Computed values

Q: What does PBEsol on HSE06 geometries give for H(i)–C(Si) in beta-silicon nitride (charge 0, spin 1/2, about Cs symmetry, nucleus: N with 1 C at 1.44 Å and 2 Si at 1.77 Å, 1.44 Å from the atom with the most spin) (remark: this charge is never the stable one)?
A: The isotropic ¹⁴N hyperfine coupling a is -2.50 MHz, the axial ¹⁴N hyperfine coupling b (A∥ = a + 2b) is 4.24 MHz and the net spin on the atom (in its Voronoi cell) is 0.087 electrons.